Calculated properties

MgCuP (space group P6_3/mmc, hexagonal), Mg-site Au, 1 out of 24 by OFR2 => density of states N(E) averaged over approximately EF ± 0.4 eV 0.104 states/eV per atom
TiNiSi-type MnNiGe, neutral Mn vacancy defect, calculated in a cell of 24 atoms by r2SCAN+rVV10 => density of states N(E) averaged over approximately EF ± 0.4 eV 0.506 states/eV per atom, spin polarisation in the vicinity of the Fermi level -23.28 %, M_tot per cell 23.79 μB, largest single-site spin moment (m_max) 3.718 μB
HfNi3Zn2 (space group P-3m1) by DFT (PBEsol) => density of states N(E) averaged over approximately EF ± 0.4 eV 0.592 states/eV per atom
La4B2O5 (space group C2/m) by TPSS => density of states N(E) averaged over approximately EF ± 0.4 eV 0.366 states/eV per atom
Y4Ir7Ge6 (space group Im-3m, cubic) by BLYP => density of states N(E) averaged over approximately EF ± 0.4 eV 0.411 states/eV per atom
Ga7Al3 (space group P-1, triclinic), Ga-site Sn (site 4 of 4), 1 out of 28 by r2SCAN meta-GGA (remark: doubtful: the cells may differ in a second way, such as a distortion that only some of them made, so their differences needn't come from the stated change) => density of states N(E) averaged over approximately EF ± 0.4 eV 0.347 states/eV per atom
A15 Ta3Sn, Ta-site Bi, 1 out of 24 by v2-sregTM => density of states N(E) averaged over approximately EF ± 0.4 eV 0.767 states/eV per atom
cubic BaMoO3, Ba-site Na, 12.5% Na-doped by rev-vdW-DF2 => density of states N(E) averaged over approximately EF ± 0.4 eV 0.362 states/eV per atom
Ba4Sc2TaSnO12 (space group I4/mmm, tetragonal) by vdW-DF3-opt1 => density of states N(E) averaged over approximately EF ± 0.4 eV 0.528 states/eV per atom
6R-tantalum diselenide, Se-site Ge (site 1 of 4), 1 out of 16 by rVV10 (remark: doubtful: the cells may differ in a second way, such as a distortion that only some of them made, so their differences needn't come from the stated change) => density of states N(E) averaged over approximately EF ± 0.4 eV 0.577 states/eV per atom
HfPt5Al (space group P4/mmm, tetragonal), Pt-site Ni (11-fold site), 1 out of 20 by r2SCAN+rVV10 => density of states N(E) averaged over approximately EF ± 0.4 eV 0.349 states/eV per atom
La12AlSn3 (space group P4/mmm, tetragonal), neutral interstitial Ne, calculated in a cell of 32 atoms by r2SCAN meta-GGA => density of states N(E) averaged over approximately EF ± 0.4 eV 1.046 states/eV per atom
TiCrC (space group R3m, rhombohedral), neutral C vacancy defect, calculated in a cell of 36 atoms by r2SCAN meta-GGA => density of states N(E) averaged over approximately EF ± 0.4 eV 0.776 states/eV per atom
Y9Al3N2 (space group P-3m1, trigonal), neutral Y vacancy defect (13-fold site), calculated in a cell of 28 atoms by DFT (PBEsol) => density of states N(E) averaged over approximately EF ± 0.4 eV 0.665 states/eV per atom
CaIrAl4Si2 (space group P4/mmm), neutral Ir-on-Al antisite, 32-atom cell by r2SCAN meta-GGA => density of states N(E) averaged over approximately EF ± 0.4 eV 0.253 states/eV per atom
BaPt3 (space group C2/m), Hf substituting for Ba (20-fold site), 1 in 9 by HSE06 hybrid DFT => density of states N(E) averaged over approximately EF ± 0.4 eV 0.453 states/eV per atom